{"formula": "ScZnInO4 (11-20)", "sg": "R3m, #160", "case": "thickness t = 5.1 Å", "xc": "DFT-PBEsol", "mean NN distance [Å]": 1.959, "vertical distance between the film's topmost and bottommost nuclei [Å]": 3.512, "shortest interatomic distance [Å]": 1.879}